Calculated properties

Ga3AsSb2 in I-4m2, on the lattice of In3AsSb2 by DFT (PBE) => lowest q = 0 optical phonon frequency ν_opt (minus sign if imaginary) 54.91 1/cm